Within rev-vdW-DF2 on r2SCAN+rVV10 geometries, the reaction Si-OH + HCl → Si-Cl + H2O of one molecule with one Si-OH bond in OH-containing amorphous SiO2 (OH/Si molar ratio 1/6, cell composition Si36O75H6) (one 1.62 Å bond screened for low product energy, nearest neighbours 4 O for the attacked Si and 1 H plus 1 Si for the leaving O, whose bond angle is 124°) (remark: not checked against measurements; the glass is a bond-switching model) is found to have an insertion energy of the intact molecule from the gas phase to a site beside the bond in the empty glass of -0.15 eV.